ordered Na₀.₅Li₀.₅BaNb₂O₆ (I4/mmm) was studied in DFT-PBEsol, where its electronic DOS in a window of about ±0.4 eV centered on the Fermi energy equals 0.172 states/eV per atom. A neutral vacant Ba site (Va_Ba) (13-fold site) in Ba₄Ag₂Ga (R-3m) (28-atom host supercell) was studied in DFT-PBEsol, where its electronic DOS in a window of about ±0.4 eV centered on the Fermi energy equals 0.845 states/eV per atom. Within hybrid DFT (HSE06), Ti incorporated on the W sublattice (Ti_W) in WPd₃Cu₂ (P4/mmm) (substitution level 1/4) is found to have an electronic DOS in a window of about ±0.4 eV centered on the Fermi energy of 0.430 states/eV per atom. Within r²SCAN+D3(BJ), vanadium incorporated on the Ta sublattice (site 1 of 2) in 4Hb-TaS₂ (P6₃/mmc) (substitution level 1/12) (remark: doubtful: the cells may be in different spin or electronic states, so their differences needn't come from the stated change) is found to have an electronic DOS in a window of about ±0.4 eV centered on the Fermi energy of 0.420 states/eV per atom, a spin polarization ratio near the Fermi energy of -9.38 % and a total magnetic moment per cell of 5.743 μB. Within OFR2, MgW₂O₆ (Pmn2₁) is found to have an electronic DOS in a window of about ±0.4 eV centered on the Fermi energy of 0.337 states/eV per atom. Within DFT (r2SCAN), a neutral P-on-Cu antisite in ScCu4P2 (P42/mnm) (28-atom cell) is found to have an electronic DOS in a window of about ±0.4 eV centered on the Fermi energy of 0.241 states/eV per atom. Within DFT-PBEsol, MnFe₃CoPd₂Ni (C2/m) is found to have an electronic DOS in a window of about ±0.4 eV centered on the Fermi energy of 1.119 states/eV per atom, a spin polarization ratio near the Fermi energy of -27.18 %, a modulus of rigidity (Hill average) of 74.56 GPa, a Hill Young's modulus EH of 194.8 GPa, a largest atomic spin magnetic moment of 3.100 μB and a Hill-averaged Poisson ratio of 0.306. Within HSE12, NbMnNiAl (F-43m) is found to have an electronic DOS in a window of about ±0.4 eV centered on the Fermi energy of 0.477 states/eV per atom. A neutral Al-on-Ni antisite defect (Al_Ni) (next to 8 Al, 1 Ni and 5 Rh) in RhNiAl₂ (P4/mmm) (24-atom host supercell) was studied in DFT (LDA) (remark: doubtful: the average over energy may be far from the value at the Fermi level itself, and can even change the other way), where its electronic DOS in a window of about ±0.4 eV centered on the Fermi energy equals 0.468 states/eV per atom. Within HISS, a neutral Zr vacancy (site 2 of 3) in Zr5C3N2 (R-3m) (40-atom cell) is found to have an electronic DOS in a window of about ±0.4 eV centered on the Fermi energy of 0.120 states/eV per atom. ZrV₇C₄S₄ (Cmc2₁) (far configuration) was studied in OFR2, where its electronic DOS in a window of about ±0.4 eV centered on the Fermi energy equals 0.689 states/eV per atom. Within DFT (r2SCAN), a neutral Hf-on-Zr antisite defect (Hf_Zr) in HfZrCTe (P6₃mc) (32-atom host supercell) is found to have an electronic DOS in a window of about ±0.4 eV centered on the Fermi energy of 0.250 states/eV per atom. A neutral vacant Hf site (Va_Hf) (14-fold site) in Hf₅Zn₃ (P4/mmm) (32-atom host supercell) was studied in DFT (r2SCAN), where its electronic DOS in a window of about ±0.4 eV centered on the Fermi energy equals 0.663 states/eV per atom. Within r²SCAN+rVV10, Al incorporated on the Mg sublattice (Al_Mg) (next to 3 In, 3 Ir, 4 Mg and 1 Ni) in Mg₄IrNiIn₂ (P-6m2) (6.25% Al doping) is found to have an electronic DOS in a window of about ±0.4 eV centered on the Fermi energy of 0.429 states/eV per atom. Within DFT-PBEsol, Sr₃Ti₂RhO₉ (P-3m1) is found to have an electronic DOS in a window of about ±0.4 eV centered on the Fermi energy of 0.269 states/eV per atom, a spin polarization ratio near the Fermi energy of -32.10 % and a largest atomic spin magnetic moment of 0.503 μB. Within HSE12s, CdPd₈Te₆ (Cm) (small pair separation) is found to have an electronic DOS in a window of about ±0.4 eV centered on the Fermi energy of 0.385 states/eV per atom.